First-principles data

A neutral N interstitial in PdGa5 (space group I4/mcm) (24-atom cell, Pd-rich) was studied in PET-MAD-S 1.6 (machine-learned potential), where its E_form equals 0.52 eV.

an Al3Au3La(010) slab (space group Pmmn) (10.6 Å thick layer) was studied in PBEsol, where its surface formation energy equals 1.44 J/m^2.

Ti2VMoC4 (space group R3m) was studied in HSE06, where its computed band gap equals 0.00 eV.

Se substituting for Te (4-fold site) in V4AgTe8 (space group I-4m2) (1 in 16) was studied in r2SCAN, where its substitutional energy equals -0.33 eV.

an IrSbP(010) slab (space group P2_1/c) (12.3 Å thick layer) was studied in TM, where its ionization potential equals 4.91 eV.

Within PBEsol, LuLi3Ag2 (space group C2/m) is found to have a N(E) within ~0.4 eV of E_F of 0.526 states/eV per atom, a Voigt–Reuss–Hill shear modulus of 15.21 GPa, a Hill Young's modulus E_H of 40.62 GPa, a highest Γ-point phonon frequency of the simulation cell of 343.6 cm^-1, a polycrystalline Poisson's ratio ν (Hill average) of 0.335 and a v_L (polycrystal) of 3.160 km/s.

Within SevenNet-l3i5 (machine-learned potential), Mg2Zr2PdPt3 (space group Imm2) is found to have a B_0 of 131 GPa.

Within AM05, Cu3Ni2Ru2 (space group R3m) is found to have a N(E) within ~0.2 eV of E_F of 1.017 states/eV per atom.